At the hybrid DFT (HSE06) level, the Ru_Al defect in amorphous Al–Hf–O (25 at.% Al, 12.5 at.% Hf and 62.5 at.% O) (mean over sites) (remark: this method failed its lab check; a learned potential made the glass) shows a transition level above valence band (0/-1) of 3.55 eV and a transition level below conduction band (0/-1) of 2.18 eV.